Relaxed structures from a DFT study of AlH(CH3)2 adsorbed on Al-terminated RuAl(100) precovered with 2.5 (EtCp) per nm²

They can include metastable forms and reference structures, such as a clean host or a free molecule. Learned potentials proposed many of the starting structures, and made any amorphous part.

A slab (Al73C30H43Ru54), relaxed in rev-vdW-DF2 with the first 72 atoms held:
200
Lattice="12.6974 0 0 0 12.6974 0 0 0 30" pbc="T T F"
Al 0 0 6
Al 4.233 0 6
Al 8.465 0 6
Al 2.116 2.116 6
Al 6.349 2.116 6
Al 10.581 2.116 6
Al 0 4.233 6
Al 4.233 4.233 6
Al 8.465 4.233 6
Al 2.116 6.349 6
Al 6.349 6.349 6
Al 10.581 6.349 6
Al 0 8.465 6
Al 4.233 8.465 6
Al 8.465 8.465 6
Al 2.116 10.581 6
Al 6.349 10.581 6
Al 10.581 10.581 6
Ru 2.116 0 7.496
Ru 6.349 0 7.496
Ru 10.581 0 7.496
Ru 0 2.116 7.496
Ru 4.233 2.116 7.496
Ru 8.465 2.116 7.496
Ru 2.116 4.233 7.496
Ru 6.349 4.233 7.496
Ru 10.581 4.233 7.496
Ru 0 6.349 7.496
Ru 4.233 6.349 7.496
Ru 8.465 6.349 7.496
Ru 2.116 8.465 7.496
Ru 6.349 8.465 7.496
Ru 10.581 8.465 7.496
Ru 0 10.581 7.496
Ru 4.233 10.581 7.496
Ru 8.465 10.581 7.496
Al 0 0 8.993
Al 4.233 0 8.993
Al 8.465 0 8.993
Al 2.116 2.116 8.993
Al 6.349 2.116 8.993
Al 10.581 2.116 8.993
Al 0 4.233 8.993
Al 4.233 4.233 8.993
Al 8.465 4.233 8.993
Al 2.116 6.349 8.993
Al 6.349 6.349 8.993
Al 10.581 6.349 8.993
Al 0 8.465 8.993
Al 4.233 8.465 8.993
Al 8.465 8.465 8.993
Al 2.116 10.581 8.993
Al 6.349 10.581 8.993
Al 10.581 10.581 8.993
Ru 2.116 0 10.489
Ru 6.349 0 10.489
Ru 10.581 0 10.489
Ru 0 2.116 10.489
Ru 4.233 2.116 10.489
Ru 8.465 2.116 10.489
Ru 2.116 4.233 10.489
Ru 6.349 4.233 10.489
Ru 10.581 4.233 10.489
Ru 0 6.349 10.489
Ru 4.233 6.349 10.489
Ru 8.465 6.349 10.489
Ru 2.116 8.465 10.489
Ru 6.349 8.465 10.489
Ru 10.581 8.465 10.489
Ru 0 10.581 10.489
Ru 4.233 10.581 10.489
Ru 8.465 10.581 10.489
Al 12.685 8.457 11.942
Al 10.584 10.57 11.943
Al 0.033 0.018 11.964
Al 8.433 0.004 11.972
Al 2.089 2.105 11.989
Al 6.381 2.109 11.963
Al 10.591 2.176 12.018
Al 8.496 4.223 11.992
Al 12.666 4.211 12.006
Al 4.226 4.253 11.955
Al 2.125 6.345 11.951
Al 10.583 6.317 11.995
Al 6.351 6.358 11.963
Al 4.249 8.465 11.977
Al 8.448 8.455 11.969
Al 2.127 10.602 11.962
Al 6.328 10.589 11.97
Al 4.235 12.67 11.985
Ru 4.247 2.114 13.397
Ru 2.131 8.489 13.447
Ru 10.586 12.695 13.384
Ru 8.468 2.073 13.536
Ru 2.137 4.225 13.492
Ru 6.314 4.23 13.486
Ru 0 6.33 13.492
Ru 4.248 6.331 13.543
Ru 8.475 6.365 13.5
Ru 6.336 8.464 13.535
Ru 10.546 8.508 13.502
Ru 0.004 10.59 13.476
Ru 4.212 10.596 13.542
Ru 8.465 10.577 13.458
Ru 2.122 12.686 13.548
Ru 6.348 0.025 13.566
Ru 0.016 2.1 13.575
Ru 10.603 4.2 13.869
Al 2.116 6.387 14.738
Al 0.009 8.467 14.699
Al 8.359 4.211 14.758
Al 6.376 6.359 14.817
Al 10.589 6.503 14.846
Al 6.364 10.582 14.764
Al 6.319 2.141 14.904
Al 0.147 4.224 14.925
Al 4.194 8.457 14.886
Al 2.086 10.543 14.908
Al 10.566 10.624 14.868
Al 12.676 12.663 14.857
Al 4.206 0.071 14.959
Al 10.573 1.926 15.011
Al 2.181 2.114 14.966
Al 4.214 4.183 14.951
Al 8.419 8.498 14.969
Al 8.503 12.639 14.981
Al 10.766 4.521 16.514
H 10.679 6.284 16.548
C 3.104 2.193 16.809
C 4.175 3.333 16.827
C 10.386 11.301 16.811
C 9.438 12.527 16.819
C 3.916 0.888 16.966
C 10.383 1.051 16.967
H 1.061 4.113 16.985
C 8.464 8.327 17.079
C 3.728 8.351 17.139
H 9.562 8.377 17.14
H 12.078 9.143 17.14
H 4.344 10.493 17.148
C 5.459 2.628 17.155
C 0.075 4.568 17.205
H 8.223 6.082 17.195
C 3.549 9.751 17.181
C 11.692 11.828 17.203
H 4.687 7.851 17.262
C 2.159 10.027 17.284
H 6.431 12.192 17.327
C 11.691 0.498 17.352
C 5.242 1.272 17.386
H 0.324 2.164 17.442
H 0.265 5.631 17.408
C 7.825 7.065 17.433
C 2.437 7.755 17.363
H 10.051 10.451 17.422
H 3.437 0.065 17.517
H 6.356 3.14 17.518
H 2.257 6.687 17.516
C 1.481 8.762 17.476
H 12.545 11.209 17.47
H 9.992 1.835 17.624
H 3.943 4.116 17.573
H 1.764 11.007 17.559
H 2.422 2.318 17.665
H 12.454 7.513 17.689
H 8.756 12.469 17.682
C 0.035 8.569 17.828
C 7.677 9.342 17.771
H 7.896 10.409 17.776
H 1.039 0.634 17.926
H 8.62 3.817 17.932
C 6.226 0.341 18.012
C 0.119 1.239 17.994
C 9.642 4.182 18.13
H 7.182 0.868 18.155
H 12.489 4.092 18.16
C 6.723 7.302 18.241
H 5.857 5.345 18.293
C 6.636 8.727 18.439
H 9.551 5.126 18.692
H 10.115 3.449 18.8
C 5.883 6.255 18.915
H 4.838 6.596 19.013
H 5.861 9.229 19.018
H 4.813 11.898 19.243
C 12.394 8.983 19.269
C 5.734 12.488 19.359
C 12.54 1.557 19.471
H 11.323 8.837 19.474
H 12.634 10.041 19.451
H 11.634 2.167 19.593
H 6.499 11.838 19.808
H 0.687 2.108 19.912
H 12.395 0.631 20.046
H 0.276 8.379 19.983
H 5.522 0.61 20.062
H 7.441 5.499 20.243
C 6.419 5.898 20.31
H 5.783 5.141 20.793
H 6.446 6.787 20.957

A slab (Al73C30H43Ru54), relaxed in rev-vdW-DF2 with the first 72 atoms held:
200
Lattice="12.6974 0 0 0 12.6974 0 0 0 30" pbc="T T F"
Al 0 0 6
Al 4.233 0 6
Al 8.465 0 6
Al 2.116 2.116 6
Al 6.349 2.116 6
Al 10.581 2.116 6
Al 0 4.233 6
Al 4.233 4.233 6
Al 8.465 4.233 6
Al 2.116 6.349 6
Al 6.349 6.349 6
Al 10.581 6.349 6
Al 0 8.465 6
Al 4.233 8.465 6
Al 8.465 8.465 6
Al 2.116 10.581 6
Al 6.349 10.581 6
Al 10.581 10.581 6
Ru 2.116 0 7.496
Ru 6.349 0 7.496
Ru 10.581 0 7.496
Ru 0 2.116 7.496
Ru 4.233 2.116 7.496
Ru 8.465 2.116 7.496
Ru 2.116 4.233 7.496
Ru 6.349 4.233 7.496
Ru 10.581 4.233 7.496
Ru 0 6.349 7.496
Ru 4.233 6.349 7.496
Ru 8.465 6.349 7.496
Ru 2.116 8.465 7.496
Ru 6.349 8.465 7.496
Ru 10.581 8.465 7.496
Ru 0 10.581 7.496
Ru 4.233 10.581 7.496
Ru 8.465 10.581 7.496
Al 0 0 8.993
Al 4.233 0 8.993
Al 8.465 0 8.993
Al 2.116 2.116 8.993
Al 6.349 2.116 8.993
Al 10.581 2.116 8.993
Al 0 4.233 8.993
Al 4.233 4.233 8.993
Al 8.465 4.233 8.993
Al 2.116 6.349 8.993
Al 6.349 6.349 8.993
Al 10.581 6.349 8.993
Al 0 8.465 8.993
Al 4.233 8.465 8.993
Al 8.465 8.465 8.993
Al 2.116 10.581 8.993
Al 6.349 10.581 8.993
Al 10.581 10.581 8.993
Ru 2.116 0 10.489
Ru 6.349 0 10.489
Ru 10.581 0 10.489
Ru 0 2.116 10.489
Ru 4.233 2.116 10.489
Ru 8.465 2.116 10.489
Ru 2.116 4.233 10.489
Ru 6.349 4.233 10.489
Ru 10.581 4.233 10.489
Ru 0 6.349 10.489
Ru 4.233 6.349 10.489
Ru 8.465 6.349 10.489
Ru 2.116 8.465 10.489
Ru 6.349 8.465 10.489
Ru 10.581 8.465 10.489
Ru 0 10.581 10.489
Ru 4.233 10.581 10.489
Ru 8.465 10.581 10.489
Al 10.578 10.56 11.939
Al 0.025 0.016 11.955
Al 8.442 -0.001 11.951
Al 2.107 2.123 11.971
Al 6.36 2.103 11.958
Al 10.578 2.162 11.987
Al 4.214 4.235 11.952
Al 8.5 4.234 11.978
Al 12.682 4.23 12.007
Al 2.116 6.334 11.964
Al 10.596 6.329 12.006
Al 6.351 6.363 11.957
Al 4.252 8.458 11.97
Al 8.46 8.463 11.978
Al 12.674 8.453 11.956
Al 2.126 10.6 11.952
Al 6.346 10.585 11.97
Al 4.226 12.684 11.969
Ru 2.129 8.465 13.436
Ru 10.596 12.681 13.412
Ru 0.007 2.117 13.533
Ru 4.25 2.119 13.467
Ru 8.438 2.108 13.537
Ru 6.321 4.228 13.456
Ru 0.017 6.334 13.533
Ru 4.231 6.32 13.529
Ru 8.486 6.375 13.508
Ru 6.341 8.461 13.54
Ru 4.231 10.574 13.535
Ru 8.471 10.56 13.511
Ru 12.696 10.599 13.484
Ru 6.348 0.014 13.552
Ru 2.147 4.272 13.572
Ru 10.555 8.508 13.555
Ru 2.084 12.68 13.57
Ru 10.597 4.212 13.859
Al 8.347 4.251 14.746
Al 0.025 8.477 14.723
Al 8.507 12.673 14.747
Al 4.216 0.029 14.777
Al 10.57 1.95 14.823
Al 2.152 2.121 14.756
Al 6.365 6.342 14.76
Al 2.101 10.519 14.79
Al 6.357 10.569 14.782
Al 10.587 10.647 14.813
Al 12.633 0.001 14.899
Al 6.302 2.144 14.915
Al 0.131 4.223 14.919
Al 4.262 4.173 14.896
Al 2.129 6.453 14.893
Al 10.6 6.495 14.878
Al 4.196 8.434 14.865
Al 8.411 8.472 15.004
Al 10.708 4.451 16.477
H 10.622 6.195 16.594
H 0.894 4.769 17.029
C 5.954 2.678 17.144
C 4.88 3.668 17.13
H 4.739 7.558 17.142
C 3.723 7.95 17.085
C 8.423 8.529 17.124
H 6.932 0.013 17.232
C 12.211 0.024 17.178
H 5.053 4.742 17.231
C 2.518 7.154 17.226
H 9.502 8.746 17.181
C 11.142 0.99 17.299
H 7.005 2.939 17.292
C 12.654 4.239 17.271
C 3.371 9.295 17.336
H 4.061 10.138 17.343
H 12.084 10.482 17.305
C 11.564 11.437 17.252
C 9.918 0.32 17.41
H 12.372 6.87 17.43
C 10.178 11.617 17.368
H 1.629 12.299 17.369
H 1.213 1.301 17.456
H 11.306 2.044 17.506
C 3.699 2.998 17.529
H 0.232 3.211 17.545
H 2.536 6.086 17.471
H 7.496 10.584 17.46
H 9.45 10.829 17.525
H 8.948 0.79 17.565
C 5.388 1.448 17.588
H 8.538 6.333 17.612
C 1.465 8.039 17.593
C 1.983 9.354 17.593
C 7.467 9.51 17.64
C 4.003 1.639 17.75
H 2.72 3.462 17.652
C 7.99 7.266 17.706
C 0.877 0.299 17.776
H 8.442 4.273 17.799
H 1.427 10.245 17.876
H 5.459 12.035 17.929
C 6.135 0.21 17.973
C 9.485 3.966 17.98
H 12.105 8.519 17.974
H 3.31 0.86 18.054
C 0.096 7.66 18.068
H 9.463 2.898 18.24
H 12.323 4.735 18.201
C 6.527 8.861 18.411
C 6.846 7.455 18.461
H 9.81 4.517 18.881
H 5.672 9.323 18.903
H 6.502 5.424 19.037
H 5.056 6.442 19.112
C 0.855 0.224 19.31
C 6.144 6.432 19.306
C 6.743 0.311 19.38
H 7.43 1.168 19.453
C 0.094 7.193 19.532
H 0.558 11.916 19.646
H 7.302 12.095 19.632
H 1.843 0.451 19.74
H 0.129 0.94 19.722
H 0.758 6.326 19.669
H 11.775 6.907 19.847
H 5.954 0.454 20.133
H 0.448 7.993 20.199
C 6.372 6.667 20.806
H 7.445 6.619 21.047
H 6.007 7.66 21.108
H 5.847 5.912 21.41

A slab (Al73C30H43Ru54), relaxed in rev-vdW-DF2 with the first 72 atoms held:
200
Lattice="12.6974 0 0 0 12.6974 0 0 0 30" pbc="T T F"
Al 0 0 6
Al 4.233 0 6
Al 8.465 0 6
Al 2.116 2.116 6
Al 6.349 2.116 6
Al 10.581 2.116 6
Al 0 4.233 6
Al 4.233 4.233 6
Al 8.465 4.233 6
Al 2.116 6.349 6
Al 6.349 6.349 6
Al 10.581 6.349 6
Al 0 8.465 6
Al 4.233 8.465 6
Al 8.465 8.465 6
Al 2.116 10.581 6
Al 6.349 10.581 6
Al 10.581 10.581 6
Ru 2.116 0 7.496
Ru 6.349 0 7.496
Ru 10.581 0 7.496
Ru 0 2.116 7.496
Ru 4.233 2.116 7.496
Ru 8.465 2.116 7.496
Ru 2.116 4.233 7.496
Ru 6.349 4.233 7.496
Ru 10.581 4.233 7.496
Ru 0 6.349 7.496
Ru 4.233 6.349 7.496
Ru 8.465 6.349 7.496
Ru 2.116 8.465 7.496
Ru 6.349 8.465 7.496
Ru 10.581 8.465 7.496
Ru 0 10.581 7.496
Ru 4.233 10.581 7.496
Ru 8.465 10.581 7.496
Al 0 0 8.993
Al 4.233 0 8.993
Al 8.465 0 8.993
Al 2.116 2.116 8.993
Al 6.349 2.116 8.993
Al 10.581 2.116 8.993
Al 0 4.233 8.993
Al 4.233 4.233 8.993
Al 8.465 4.233 8.993
Al 2.116 6.349 8.993
Al 6.349 6.349 8.993
Al 10.581 6.349 8.993
Al 0 8.465 8.993
Al 4.233 8.465 8.993
Al 8.465 8.465 8.993
Al 2.116 10.581 8.993
Al 6.349 10.581 8.993
Al 10.581 10.581 8.993
Ru 2.116 0 10.489
Ru 6.349 0 10.489
Ru 10.581 0 10.489
Ru 0 2.116 10.489
Ru 4.233 2.116 10.489
Ru 8.465 2.116 10.489
Ru 2.116 4.233 10.489
Ru 6.349 4.233 10.489
Ru 10.581 4.233 10.489
Ru 0 6.349 10.489
Ru 4.233 6.349 10.489
Ru 8.465 6.349 10.489
Ru 2.116 8.465 10.489
Ru 6.349 8.465 10.489
Ru 10.581 8.465 10.489
Ru 0 10.581 10.489
Ru 4.233 10.581 10.489
Ru 8.465 10.581 10.489
Al 10.577 10.564 11.941
Al 0.027 0.015 11.953
Al 2.108 2.124 11.972
Al 6.358 2.105 11.957
Al 10.58 2.158 11.984
Al 4.213 4.235 11.955
Al 8.5 4.234 11.974
Al 12.684 4.228 12.006
Al 2.115 6.332 11.967
Al 10.597 6.331 12.004
Al 6.347 6.363 11.957
Al 4.25 8.459 11.968
Al 8.459 8.463 11.973
Al 12.676 8.452 11.955
Al 2.123 10.594 11.954
Al 6.347 10.587 11.967
Al 4.227 12.687 11.966
Al 8.446 12.695 11.95
Ru 2.132 8.453 13.446
Ru 10.601 12.673 13.42
Ru 6.346 0.018 13.544
Ru 0.006 2.116 13.539
Ru 4.254 2.118 13.477
Ru 8.439 2.111 13.53
Ru 6.323 4.228 13.456
Ru 0.016 6.33 13.534
Ru 4.223 6.326 13.534
Ru 8.485 6.376 13.499
Ru 6.34 8.469 13.533
Ru 10.546 8.518 13.549
Ru 4.233 10.577 13.532
Ru 8.476 10.559 13.511
Ru 12.687 10.595 13.487
Ru 2.146 4.271 13.581
Ru 2.094 12.677 13.563
Ru 10.594 4.222 13.85
Al 8.349 4.256 14.743
Al 6.367 6.351 14.745
Al 0.012 8.472 14.705
Al 8.499 12.677 14.733
Al 4.22 0.025 14.78
Al 10.566 1.96 14.799
Al 2.155 2.117 14.753
Al 2.102 10.514 14.78
Al 6.366 10.578 14.776
Al 6.311 2.14 14.932
Al 0.118 4.222 14.918
Al 4.264 4.177 14.881
Al 2.113 6.445 14.928
Al 10.597 6.505 14.871
Al 4.206 8.451 14.861
Al 10.572 10.649 14.877
Al 12.653 12.694 14.871
Al 8.402 8.465 15.003
Al 10.682 4.478 16.486
H 10.612 6.228 16.589
H 0.917 4.117 16.95
C 6.072 2.573 17.12
H 4.586 6.899 17.117
C 3.687 7.508 17.146
C 8.425 8.418 17.116
C 5.125 3.684 17.156
H 5.419 4.734 17.152
C 2.335 7.02 17.223
H 9.527 8.41 17.158
H 12.116 8.667 17.169
H 0.046 10.679 17.204
C 10.576 11.216 17.171
C 11.978 11.448 17.207
H 6.681 12.483 17.198
C 12.233 0.135 17.31
H 1.073 1.657 17.33
H 7.143 2.712 17.286
C 12.571 4.203 17.313
C 3.657 8.906 17.267
H 4.531 9.551 17.335
C 10.943 0.775 17.405
H 10.11 10.26 17.403
C 9.95 12.496 17.351
H 2.079 5.997 17.513
C 1.497 8.15 17.514
C 2.298 9.302 17.484
H 7.944 10.601 17.526
H 8.881 12.674 17.475
H 1.647 0.009 17.558
C 5.369 1.423 17.611
H 10.787 1.827 17.628
C 3.889 3.175 17.59
H 8.143 6.229 17.584
H 2.981 3.758 17.749
H 12.387 7.038 17.737
C 7.785 7.247 17.711
C 7.711 9.553 17.702
H 1.987 10.315 17.742
C 0.829 0.7 17.826
C 4.034 1.784 17.821
H 8.383 4.307 17.782
H 12.413 3.283 17.898
C 0.041 8.07 17.871
C 5.987 0.116 17.994
C 9.429 4.027 17.98
H 12.595 5.048 18.022
H 5.206 12.033 18.059
H 3.263 1.104 18.168
H 9.408 2.971 18.288
C 6.712 9.081 18.524
C 6.761 7.64 18.552
H 9.741 4.618 18.86
H 5.987 5.724 19.131
H 6 9.689 19.085
C 6.734 0.207 19.334
C 0.781 0.903 19.348
H 7.522 0.975 19.294
C 12.43 8.542 19.299
H 0.021 9.593 19.445
C 5.97 6.769 19.484
H 4.912 7.081 19.499
H 11.353 8.452 19.512
H 12.665 1.59 19.626
H 7.205 11.944 19.593
H 1.723 1.323 19.732
H 0.593 12.644 19.859
H 0.287 7.936 20.03
H 6.043 0.485 20.143
H 7.569 6.468 20.938
C 6.528 6.821 20.915
H 6.516 7.85 21.303
H 5.934 6.192 21.594

A slab (Al73C30H43Ru54), relaxed in rev-vdW-DF2 with the first 72 atoms held:
200
Lattice="12.6974 0 0 0 12.6974 0 0 0 30" pbc="T T F"
Al 0 0 6
Al 4.233 0 6
Al 8.465 0 6
Al 2.116 2.116 6
Al 6.349 2.116 6
Al 10.581 2.116 6
Al 0 4.233 6
Al 4.233 4.233 6
Al 8.465 4.233 6
Al 2.116 6.349 6
Al 6.349 6.349 6
Al 10.581 6.349 6
Al 0 8.465 6
Al 4.233 8.465 6
Al 8.465 8.465 6
Al 2.116 10.581 6
Al 6.349 10.581 6
Al 10.581 10.581 6
Ru 2.116 0 7.496
Ru 6.349 0 7.496
Ru 10.581 0 7.496
Ru 0 2.116 7.496
Ru 4.233 2.116 7.496
Ru 8.465 2.116 7.496
Ru 2.116 4.233 7.496
Ru 6.349 4.233 7.496
Ru 10.581 4.233 7.496
Ru 0 6.349 7.496
Ru 4.233 6.349 7.496
Ru 8.465 6.349 7.496
Ru 2.116 8.465 7.496
Ru 6.349 8.465 7.496
Ru 10.581 8.465 7.496
Ru 0 10.581 7.496
Ru 4.233 10.581 7.496
Ru 8.465 10.581 7.496
Al 0 0 8.993
Al 4.233 0 8.993
Al 8.465 0 8.993
Al 2.116 2.116 8.993
Al 6.349 2.116 8.993
Al 10.581 2.116 8.993
Al 0 4.233 8.993
Al 4.233 4.233 8.993
Al 8.465 4.233 8.993
Al 2.116 6.349 8.993
Al 6.349 6.349 8.993
Al 10.581 6.349 8.993
Al 0 8.465 8.993
Al 4.233 8.465 8.993
Al 8.465 8.465 8.993
Al 2.116 10.581 8.993
Al 6.349 10.581 8.993
Al 10.581 10.581 8.993
Ru 2.116 0 10.489
Ru 6.349 0 10.489
Ru 10.581 0 10.489
Ru 0 2.116 10.489
Ru 4.233 2.116 10.489
Ru 8.465 2.116 10.489
Ru 2.116 4.233 10.489
Ru 6.349 4.233 10.489
Ru 10.581 4.233 10.489
Ru 0 6.349 10.489
Ru 4.233 6.349 10.489
Ru 8.465 6.349 10.489
Ru 2.116 8.465 10.489
Ru 6.349 8.465 10.489
Ru 10.581 8.465 10.489
Ru 0 10.581 10.489
Ru 4.233 10.581 10.489
Ru 8.465 10.581 10.489
Al 0.021 0.012 11.941
Al 10.578 10.557 11.943
Al 2.099 2.126 11.975
Al 6.373 2.11 11.961
Al 10.583 2.161 11.987
Al 4.219 4.247 11.958
Al 8.489 4.233 11.983
Al 12.676 4.233 12
Al 2.117 6.343 11.967
Al 10.597 6.335 12.007
Al 6.352 6.359 11.965
Al 4.249 8.461 11.978
Al 8.458 8.461 11.978
Al 12.675 8.451 11.96
Al 2.123 10.588 11.953
Al 6.353 10.586 11.972
Al 4.238 12.667 11.966
Al 8.435 12.687 11.96
Ru 4.242 2.103 13.399
Ru 10.575 12.671 13.405
Ru 2.124 0.01 13.52
Ru 0.034 2.129 13.531
Ru 8.438 2.095 13.524
Ru 6.296 4.224 13.486
Ru 2.15 4.257 13.524
Ru 0.017 6.333 13.527
Ru 4.23 6.328 13.526
Ru 8.488 6.376 13.5
Ru 2.133 8.449 13.469
Ru 6.347 8.458 13.543
Ru 8.487 10.549 13.521
Ru 4.232 10.58 13.527
Ru 12.686 10.585 13.488
Ru 6.346 0.029 13.559
Ru 10.533 8.521 13.577
Ru 10.593 4.216 13.846
Al 12.673 0.01 14.736
Al 8.34 4.229 14.738
Al 0.012 8.468 14.724
Al 2.104 10.555 14.746
Al 10.587 1.952 14.789
Al 6.373 6.341 14.788
Al 6.358 10.589 14.753
Al 8.512 12.667 14.81
Al 4.217 0.032 14.874
Al 2.19 2.131 14.943
Al 0.142 4.223 14.91
Al 2.124 6.4 14.917
Al 10.605 6.492 14.875
Al 4.213 8.465 14.892
Al 10.602 10.667 14.91
Al 6.278 2.14 14.977
Al 4.211 4.158 14.985
Al 8.389 8.466 15.06
Al 10.719 4.447 16.477
H 10.669 6.202 16.586
C 4.206 3.236 16.834
C 3.006 2.22 16.851
H 0.996 4.154 16.899
C 5.476 2.341 16.952
H 8.203 5.9 17.028
H 4.522 6.408 17.026
C 3.726 7.14 17.124
H 8.295 11.375 17.111
C 9.245 11.895 17.138
C 3.635 0.912 17.18
C 12.644 4.207 17.246
C 2.341 6.835 17.238
H 12.289 7.578 17.22
C 8.413 8.151 17.187
H 9.515 8.189 17.23
C 3.891 8.541 17.188
C 10.53 11.239 17.161
H 6.729 12.481 17.217
C 9.439 0.577 17.297
C 5.002 1.011 17.34
H 4.85 9.04 17.338
H 0.685 11.237 17.259
C 10.841 0.802 17.429
H 8.659 1.333 17.371
C 7.82 6.831 17.437
C 11.506 12.261 17.41
H 3.074 0.02 17.478
H 1.971 5.844 17.506
C 1.657 8.073 17.539
C 2.595 9.1 17.482
H 10.654 10.192 17.454
H 0.819 0.273 17.598
H 2.228 2.487 17.588
H 6.29 2.748 17.574
H 11.323 1.748 17.66
H 4.134 3.926 17.695
H 2.406 10.153 17.696
H 12.53 3.288 17.843
H 8.49 3.729 17.759
H 12.579 9.232 17.792
C 0.233 12.065 17.834
H 12.624 5.065 17.938
C 0.211 8.188 17.909
H 5.315 11.666 17.901
C 5.869 12.623 17.892
C 9.541 3.951 18.011
C 7.705 9.023 18.129
H 7.935 10.066 18.325
H 6.107 4.904 18.373
C 6.827 6.92 18.398
H 9.925 3.086 18.573
H 9.525 4.813 18.699
C 6.758 8.297 18.813
C 6.089 5.783 19.04
H 5.027 6.048 19.184
C 6.376 0.243 19.306
H 6.958 1.177 19.323
C 12.608 7.728 19.345
C 0.354 11.77 19.339
H 0.227 6.686 19.502
H 11.529 7.794 19.559
H 6.068 8.688 19.563
H 12.479 10.871 19.611
H 1.405 11.608 19.625
H 7.024 12.133 19.677
H 12.659 12.611 19.928
H 5.532 0.358 20.003
H 0.451 8.351 20.072
H 7.733 5.081 20.296
C 6.687 5.401 20.403
H 6.119 4.576 20.86
H 6.665 6.256 21.094
